Computed values

[r2SCAN+rVV10] CaZnBi2 (P4/nmm): bulk modulus = 42 GPa
[r2SCAN+rVV10] MgP2O6 (C2/c): bulk modulus = 69 GPa
[DFT-r2SCAN] La9Al3N2 (P-3m1): bulk modulus = 48 GPa
[DFT-r2SCAN] Cu16Fe7InSn8Se32 (I-42m): bulk modulus = 63 GPa
[r2SCAN+rVV10] Zr2N2S (P63/mmc): bulk modulus = 175 GPa
[DFT-r2SCAN] Sr3Ga2O6 (R-3): bulk modulus = 98 GPa
[DFT-r2SCAN] BaTaO3 (Pm-3m): bulk modulus = 196 GPa
[r2SCAN+rVV10] Ba3Ge2S7 (P21/c): bulk modulus = 38 GPa
[r2SCAN+rVV10] Hf3SnC (Cmcm): bulk modulus = 149 GPa
[DFT-r2SCAN] FeRh6B3 (Cm): bulk modulus = 245 GPa
[r2SCAN+rVV10] ordered Y2Te2.5S0.5 (C2/m): bulk modulus = 37 GPa
[r2SCAN+rVV10] Na3AsSe3 (P2_13): bulk modulus = 23 GPa
[r2SCAN+rVV10] Ca3PdAs2 (Pnma): bulk modulus = 55 GPa
[r2SCAN+D4] BiGeTe3 (R-3): bulk modulus = 21 GPa
[DFT-r2SCAN] Ca7MnRu16O48 (P-31m): bulk modulus = 110 GPa
[DFT-r2SCAN] AlGe (P-1): bulk modulus = 63 GPa